First-principles data

At the r2SCAN molecular dynamics level, the recoil ejection of GeF from the surface of p(2×2)-reconstructed Ge(100) slab (initially adsorbate-free, tilted dimers) with F added at a surface density of 9.4 nm⁻² (Ge at z_top − 1.73 Å (z_top = highest atom), GeF kicked as one unit along the outward normal, bonded to the surface via 2 Ge-Ge and 2 Ge-F, A = 1.28 nm², T = 0 K, 5.927 eV recoil, single trajectory) shows an atomic-sphere magnetic moment of the GeF group at t = 150.38 fs of 0.16 μB, an atomic-sphere magnetic moment of the GeF group at t = 179.8 fs of 0.21 μB and an atomic-sphere magnetic moment of the GeF group at t = 212.49 fs of 0.24 μB.